First-principles data

PdScLa2O6 (space group No. 12), substitutional S on the O site (4-fold site), 1 in 18 by HSE06 (remark: doubtful: the cell isn't fully relaxed) -> density of states within about 0.4 eV of the Fermi level 0.093 states/eV per atom
ZnBa2Si2O7 (space group No. 15), substitutional S on the O site (site 4 of 4), 1 in 14 by SevenNet-l3i5 (machine-learned potential) -> substitution energy 3.2 eV
AlInZnZr (space group No. 47), neutral In-on-Al antisite, 32-atom cell, from the pure elements by LDA (remark: doubtful: it includes the strain energy of another functional's geometry) -> formation energy 0.1 eV
ZnHgTe2 (space group No. 122) by Stillinger-Weber (force field) -> bulk modulus 47 GPa
AgLaSeTe (space group No. 166) by PBEsol (remark: doubtful: the cell is unstable against strain in DFT) -> elastic constant C11 78.67 GPa, elastic constant C12 46.29 GPa, elastic constant C13 42.92 GPa, elastic constant C33 72.44 GPa, elastic constant C44 -70.57 GPa
HgPtCs2Br6 (space group No. 139) by PET-OMat-S (machine-learned potential) -> elastic constant C44 1.07 GPa, Poisson's ratio (Hill average) 0.373, longitudinal speed of sound in a polycrystal 1.724 km/s, transverse speed of sound in a polycrystal 0.775 km/s, elastic Debye temperature 77.95 K
PbGe2Br6 (space group No. 166), neutral Li interstitial, 36-atom cell by r2SCAN+rVV10 (remark: doubtful) -> net spin moment of the cell 0.098 μB, largest spin moment on one atom 0.012 μB
ZrRb2Cl4Br2(101) surface (space group No. 87), 6.0 Å film by r²SCAN -> ionization energy 7.1 eV
PuBr3-type neodymium bromide, 2D form, 2 layers by rVV10 -> mean distance to the nearest neighbour 2.990 Å, height between the outermost atoms 10.66 Å, mean spacing of the layers 6.349 Å
In2Ti6O (space group No. 164) by MACE-MPA-0 (machine-learned potential) -> lowest optical phonon at the zone centre (negative if imaginary) 90.16 cm⁻¹
pyrite-type GeN2, substitutional Na on the Ge site, 1 in 8 by r²SCAN -> lattice constant a 4.748 Å, mean distance from the doped site to its 6 nearest neighbours 2.214 Å, change in volume per atom 4.523 %
VNbS5 (space group No. 11), 2D form, 2 layers by LDA -> work function 5.0 eV
PtWNb6(100) surface (space group No. 139), 6.9 Å film by PBEsol -> work function 4.5 eV
L12 TaIr3 (space group Pm-3m), Pt substituting for Ir, 1 in 24 by PET-MAD-S 1.6 (machine-learned potential) -> substitution energy 0.0 eV
chromium(III) chloride, 2D form by SevenNet-l3i5 (machine-learned potential) -> mean in-plane Young's modulus of the sheet 35.51 N/m
AlAg2Ba (space group No. 194) by r²SCAN -> formation energy -0.3 eV per atom